Simulation summary

[r2SCAN] orthorhombic Rb2MoO3(SeO3) (Pnma): number of 4p electrons per rubidium atom in filled states = 6.0, DOS-weighted average of E − E_VBM over occupied Rb 4p states = -8.49 eV, number of 4d electrons per molybdenum atom in filled states = 3.4, DOS-weighted average of E − E_VBM over occupied Mo 4d states = -3.69 eV, number of 4p electrons per selenium atom in filled states = 2.2, DOS-weighted average of E − E_VBM over occupied Se 4p states = -4.29 eV
[r²SCAN+rVV10] triclinic C13H14FNO2S2Si (P-1): number of 2p electrons per nitrogen atom in filled states = 3.5, DOS-weighted average of E − E_VBM over occupied N 2p states = -3.66 eV, number of 1s electrons per hydrogen atom in filled states = 0.7, DOS-weighted average of E − E_VBM over occupied H 1s states = -5.16 eV, number of 3p electrons per silicon atom in filled states = 1.9, DOS-weighted average of E − E_VBM over occupied Si 3p states = -4.01 eV
[r²SCAN+rVV10] monoclinic BiSn4TeSe2 (P2/m): number of 5p electrons per tin atom in filled states = 2.0, number of 5s electrons per tellurium atom in filled states = 1.8, occupied Te 5s band center relative to the Fermi level = -11.47 eV, number of 5p electrons per tellurium atom in filled states = 4.3, occupied Te 5p band center relative to the Fermi level = -2.98 eV, number of 4p electrons per selenium atom in filled states = 4.4
[r2SCAN] tetragonal CoNi4Zn (P4/mmm): number of 3d electrons per cobalt atom in filled states = 7.7, occupied Co 3d band center relative to the Fermi level = -2.91 eV, number of 3d electrons per nickel atom in filled states = 8.9, occupied Ni 3d band center relative to the Fermi level = -2.11 eV, number of 3d electrons per zinc atom in filled states = 10, occupied Zn 3d band center relative to the Fermi level = -7.59 eV